CCCH₂CH₂CHO on Ir(100) by rev-vdW-DF2 => shortest interfacial C–Ir bond, adsorbate C to surface Ir 1.99 Å, shortest interfacial H–Ir bond, adsorbate H to surface Ir 1.78 Å, shortest interfacial O–Ir bond, adsorbate O to surface Ir 2.16 Å, r_max(C–C), adsorbate-internal bonds 1.54 Å, C–H bond distance in the adsorbate 1.26 Å, C–O bond distance in the adsorbate 1.41 Å